Calculated properties

PBEsol predicts that a single Ru adatom on the Cu(111) surface alloy with 25 at.% Mo in the outermost layer (remark: the same calculation in r2SCAN+rVV10 missed its lab check on metal adatoms; the added element's arrangement is assumed; one such structure, met by chance) has an adsorption energy from the free atom, once it has entered or rearranged the surface of -6.822 eV.